Task: estimate the r²SCAN result for orthorhombic Mg3Ag2Zn9 (space group Immm).
Answer: width of hyperbolic range 0.00 eV and mean interband ε2 from 800 to 2500 nm 62

Q: What does r²SCAN+U give for orthorhombic FeInF5 (space group Immm)?
A: The electrons per atom (filled shells, F 2p) is 5.6 and the band centre from the valence band top (filled shells, F 2p) is -4.25 eV.

Task: estimate the r²SCAN+U result for monoclinic Cs(UO2)2(C2O4)2(OH)·H2O (space group P2_1/m).
Answer: energy above hull 64 meV/atom and density 4.06 g/cm³

Q: What does r²SCAN give for monoclinic Au4ZnIn (space group P2_1/m)?
A: The states at the Fermi level is 0.32 per eV per atom.